Computed values

r2SCAN gives LaMgCo (space group P-62m) a Weiss temperature of 31 K.
r2SCAN gives TaVSb$_4$ (space group Cm) (remark: The state that began with all its spins parallel has lost its moments, and lies 0.41 meV per spin above this order in r2SCAN, which is far less than parallel spins do in the model. So its spins don't follow the model, and none of these values can be relied on) a Weiss temperature of -141 K.
r2SCAN gives MnSbO (space group P4/nmm) a Weiss temperature of 81 K and a maximum magnon velocity of 16 km s⁻¹.
r2SCAN gives Zr$_5$CoSb$_3$ (space group P6$_3$/mcm) (remark: With all its spins parallel, the crystal lies 7.2 meV per spin above this order in r2SCAN, which is far less than in the model. So its spins don't follow the model, and none of these values can be relied on) a Weiss temperature of -153 K.
r2SCAN gives Mo2CoRu (space group I4/mmm) a Weiss temperature of 160 K and a bandwidth of spin-wave excitations of 191 meV.
r2SCAN gives V$_2$CoPt (space group P4/mmm) (remark: With all its spins parallel, the crystal lies 21 meV per spin above this order in r2SCAN, which is far less than in the model. So its spins don't follow the model, and none of these values can be relied on) a Weiss temperature of -165 K.
r2SCAN gives K2NiBr5 (space group P4/mmm) a Weiss temperature of -135 K.
r2SCAN predicts that VWP$_4$ (space group Cm) has a Weiss temperature of 139 K.
r2SCAN gives Sc$_{10}$Ga$_3$As$_3$ (space group P$\bar{6}$2m) a Weiss temperature of 33 K.
r2SCAN gives Nb$_3$V$_3$Pt$_2$ (space group R32) a Weiss temperature of 37 K.
r2SCAN predicts that Sr$_2$FeZrO$_6$ (space group P4/mmm) has a Weiss temperature of 508 K.
r2SCAN gives CsMnTe$_2$ (space group C2/m) a Weiss temperature of -342 K.
r2SCAN predicts that Ti6PtSn (space group Pm-3) has a Weiss temperature of 2.7 K.
r2SCAN gives YRu$_2$ (space group Fd$\bar{3}$m) a Weiss temperature of 35 K.
r2SCAN predicts that TiV$_2$Ga$_2$ (space group P4/mbm) has a Weiss temperature of 13 K.
r2SCAN predicts that TlCu$_6$O$_8$Cl (space group Fm$\bar{3}$m) has a Weiss temperature of 75 K.